uncovered Mo(110) vs. NH<sub>2</sub>/NH-terminated amorphous Si<sub>3</sub>N<sub>4</sub> (4.3 and 4.3 per nm² respectively), initial uptake of Mo(CO)6 after the inhibitor benzotriazole (100 Pa; a full layer wherever it stays), 10 Pa precursor partial pressure by transition-state theory on r2SCAN+rVV10 (no better than guessing on published processes) (remark: this method missed its lab check on sticking probabilities; first steps on ideal surfaces, not a film's selectivity; one patch of a glass that a learned potential made; the slab has a lower form; this approach missed its lab check on selectivity; uptake on Mo(110) is rough) -> log10 of the relative uptake rate on Mo(110) versus Si<sub>3</sub>N<sub>4</sub> at 150 °C 18.2, log10 of the relative uptake rate on Mo(110) versus Si<sub>3</sub>N<sub>4</sub> at 250 °C 15.5